## BeRuTi$_{2}$ [P4/mmm, no. 123]
r²SCAN results
remark: doubtful: it includes the strain energy of another functional's geometry
energy relative to the composition-weighted average of BeTi and RuTi in their Pm$\bar{3}$m forms: 45.10 meV/atom

## BeRu$_{3}$Ti$_{4}$ [Im$\bar{3}$m, no. 229]
WC results
remark: doubtful: it includes the strain energy of another functional's geometry
energy relative to the composition-weighted average of BeTi and RuTi in their Pm$\bar{3}$m forms: 24.95 meV/atom